First-principles data

| Compound | Case | Theory | ⁹¹Zr quadrupole coupling constant C<sub>Q</sub> [MHz] | Voronoi spin population of the atom [electrons] |
|---|---|---|---|---|
| baddeleyite (ZrO<sub>2</sub>) | Y<sub>Zr</sub>–C<sub>O</sub> complex, charge 0, spin 1/2, on the O site with 3 Zr at a mean 2.09 Å, about C1 symmetry, nucleus: Zr with 6 O at 2.09 to 2.31 Å and 1 C at 2.25 Å, 2.25 Å from the atom with the most spin | DD-PBE0 on HSE06 geometries | -28.7 | 0.017 |